Calculated properties

1. InGa₂AsSb₂ (space group P3m1), neutral As_{Ga} defect (next to 4 Sb), 24-atom supercell, referenced to the pure elements: DFT-PBEsol defect formation energy 1.40 eV